When a neutral native selenium interstitial in Cd₂Zn₃S₄Se (R3m, no. 160) (supercell size: 40 atoms) is calculated with HSE06@PBE, the calculated widest gap near the Fermi level is 1.621 eV and the calculated gap between filled and empty levels is 1.621 eV.

When a sheet of TlGaSeTe (P3m1) (1 layer) is calculated with PBE+D3(BJ), the mean distance to the nearest neighbour is 2.670 Å, the height between the outermost atoms is 5.265 Å and the lattice constant a is 4.095 Å.

We ran HSE06@PBE on a cubic Rb₂Se(1 1 1) slab (film 18.4 angstroms in thickness) and found that its ionization energy is 3.72 eV.

When a neutral Li-on-Na antisite in Na4Li2MnCl8 (I4/mmm) (30-atom cell) is calculated with r²SCAN, the net spin moment of the cell is 10 μB and the largest spin moment on one atom is 4.466 μB.

When a neutral silicon vacancy defect in willemite-II Si₃N₄ (28-atom supercell, N-rich conditions) is calculated with PBE+D3(BJ) (remark: doubtful: it includes the strain energy of another functional's geometry), the defect formation energy is 7.51 eV.

When Bi4Se4I3Br (Pm) is calculated with PBEsol, the energy of formation is -0.54 eV/atom.

When a MnNbAs₂(112̄0) slab (P3̄m1, no. 164) (film 3.4 angstroms in thickness) is calculated with MACE-MPA-0 (machine-learned potential), the surface energy is 0.86 J/m2.

We ran PBE on a hcp Y(101̄1) slab (P6₃/mmc, no. 194) (film 5.4 angstroms in thickness) (remark: doubtful: it includes the strain energy of another functional's geometry) and found that its surface energy is 0.96 J/m2.

We ran PBE on a W(1 1 0) slab (Im3̄m, no. 229) (film 4.5 angstroms in thickness) and found that its mean distance to the nearest neighbour is 2.615 Å, its distance between the film's outermost nuclei is 2.074 Å and its shortest distance between two atoms is 2.615 Å.

When W2Mo2Se7Te (Pm) is calculated with HSEsol, the calculated smallest direct gap is 1.663 eV.

We ran PBEsol on an ilmenite-type MgGeO₃(0001) slab (film 4.6 angstroms in thickness) (remark: doubtful: it includes the strain energy of another functional's geometry) and found that its surface energy is 1.02 J/m2.

We ran SevenNet-0 (machine-learned potential) on substitutional fluorine on the nitrogen site in ordered Hf₀.₅Zr₀.₅N (P6̄m2, no. 187) (on 1 of 18 sublattice sites) and found that its substitution energy is -0.14 eV.

We ran PBE on the (10-10) surface of Ni2In3 (P-3m1) (11.3 Å film) and found that its work function is 4.38 eV.

When Bi substituting for Re in PbRe2O6 (R-3m) (1 in 6) is calculated with MACE-MPA-0 (machine-learned potential), the substitution energy is 1.02 eV.

When a HfO₂(0 1 0) slab (Pca2₁, no. 29) (film 15.2 angstroms in thickness) is calculated with PBE, the mean distance to the nearest neighbour is 2.065 Å, the distance between the film's outermost nuclei is 14.34 Å and the shortest distance between two atoms is 1.965 Å.

We ran PBEsol on ordered Zr₀.₅Ti₀.₅Si₂ (F222, no. 22) and found that its energy of formation is -0.63 eV/atom.